Calculations on an In atom (neighbours O at 2.00, 2.07, 2.09 and 2.16 Å; nearest metal Zn at 3.13 Å; 2.24 Å from the defect) at an O vacancy (charge +2; the missing O was bonded to 2 In and 1 Zn; nearest metals Zn at 2.1 Å, In at 2.2 Å, In at 2.4 Å, Ga at 3.1 Å and Ga at 3.4 Å) in amorphous InGaZnO4 with r2SCAN (remark: not checked against measurements; a learned potential made the glass; without the cell's charged background, about 0.2 eV higher per unit of positive charge; with the core hole its sign may differ) yield an initial-state ΔBE(In 1s) vs. the In mean in the defect-free film of 0.45 eV and an In 1s BE shift (initial state only, same atom, defective minus pristine) of 0.78 eV.
Calculations on an In atom (bonded to 4 O; to 5 O without the defect; 2.63 Å from the defect) at an O vacancy (charge 0; the missing O was bonded to 3 In and 1 Ga; nearest metals In at 1.8 Å, Ga at 1.9 Å, In at 2.6 Å, In at 3.4 Å and In at 3.6 Å) in a-InGaZnO (In:Ga:Zn = 2:1:1) with r2SCAN (remark: not checked against measurements; a learned potential made the glass; with the core hole its sign may differ) yield an initial-state ΔBE(In 1s) vs. the In mean in the defect-free film of -0.02 eV and an In 1s BE shift (initial state only, same atom, defective minus pristine) of 0.19 eV.